First-principles data

| Formula | System | Theory | Remark | Result |
|---|---|---|---|---|
| clean W(110) | reaction Mo(PhEt)2 → C16H19Mo* + H* (by C-H scission; Mo(PhEt)2 = bis(ethylbenzene)molybdenum) at a full inhibitor layer of acetylacetone (enol) (bound by Hacac → C5H7O2* + ½ H2; 2.7 per nm²), 1.48 nm² of surface per supercell | optB88-vdW//r2SCAN+rVV10 | not checked against measurements | final-state energy with products adsorbed, relative to reactants at infinite separation 0.74 eV |
| dissociation of CH<sub>2</sub>CCH* into CH<sub>2</sub>CC* and H* on N-terminated ε-TaN(10-11) | - | optB88-vdW//rev-vdW-DF2 | not checked against measurements | Δ<sub>r</sub>E for separately adsorbed species -0.01 eV |
| hydroxylated monoclinic ZrO<sub>2</sub>(-111) facet bearing 4.5 bridging OH groups per square nanometer | reaction O-H* + HfCp2Me2 → O-Hf(C5H5)2Me* + CH4 (HfCp2Me2 = bis(cyclopentadienyl)dimethylhafnium), 1.33 nm² of surface per supercell | r2SCAN+rVV10 | not checked against measurements | final-state energy with products adsorbed, relative to reactants at infinite separation -2.66 eV; net reaction energy with reactants and products at infinite separation -2.59 eV; desorption energy E<sub>des</sub> of the gas-phase product 0.07 eV |
| reaction CHNC* → CH* + CN* on Si-terminated IrSi(011) (axes b < a < c) | - | r2SCAN+rVV10//rev-vdW-DF2 | not checked against measurements | Δ<sub>r</sub>E for separately adsorbed species 0.38 eV |